First-principles data

Crystal & Space group & Case & Theory & Result \\
\hline
γ-InSe & R3m & +3.38% shear strain between [1-100] and [11-20] & HSE06+D3 & mean distance to the nearest neighbour 2.631 Å; shortest distance from In to its first shell of neighbours 2.630 Å; longest distance from In to its first shell of neighbours 2.788 Å \\
RhAl & P4/mmm & lattice parameters set to AgAl values & r2SCAN & mean distance to the nearest neighbour 2.845 Å; mean distance from the Rh site to its 12 nearest neighbours 2.857 Å \\
YInAl2N4 & I-4 & +4.5% biaxial strain in the (001) plane, other dimensions held & r2SCAN & mean distance to the nearest neighbour 2.041 Å; shortest distance from Y to its first shell of neighbours 2.313 Å; longest distance from Y to its first shell of neighbours 2.313 Å \\
NbRu$_3$ & Pmm2 & lattice parameters set to MoRu$_3$ values & r2SCAN & mean distance to the nearest neighbour 2.657 Å; mean distance from the Nb site to its 12 nearest neighbours 2.711 Å \\
Cu$_2$CdGeS$_2$Se$_2$ & Fmm2 & -3.6% biaxial strain parallel to (001), zero out-of-plane strain & HSE06 & mean distance to the nearest neighbour 2.293 Å; shortest distance from S to its first shell of neighbours 2.225 Å; longest distance from S to its first shell of neighbours 2.499 Å \\
ordered In$_{0.75}$Ga$_{0.25}$Bi & I-42m & lattice parameters set to In$_3$GaSb$_4$ values & r2SCAN & mean distance to the nearest neighbour 2.735 Å; mean distance from the Bi site to its 4 nearest neighbours 2.795 Å \\
Ba2PtH4 & I4/mmm & - & HSE06 & mean distance to the nearest neighbour 2.198 Å; lattice constant a 4.097 Å; mean distance from the Ba site to its 8 nearest neighbours 2.762 Å \\
Ba$_2$Cu & I4/mmm & lattice parameters set to Ba$_2$Ag values & r2SCAN & mean distance to the nearest neighbour 3.471 Å; mean distance from the Cu site to its 8 nearest neighbours 3.471 Å \\